Computed values

At the r2SCAN level, a (010) slab of monoclinic barium bismuth copper sulfide Ba2BiCu2S5 in C2/m, monoclinic (terminated by Ba2BiCu2S5 over Ba2BiCu2S5) shows a displacement of surface bismuth atoms away from the middle of the slab of -0.18 Å, a displacement of surface barium atoms away from the middle of the slab of -0.03 Å and a displacement of surface copper atoms away from the middle of the slab of -0.40 Å.

According to HSE06, a defect pair of substitutional C on the N site and substitutional Ca on the Al site in wurtzite AlN (remark: C_N–Ca_Al(+4) may not be converged; shallow levels aren't counted) has a highest stable charge state of 4 e.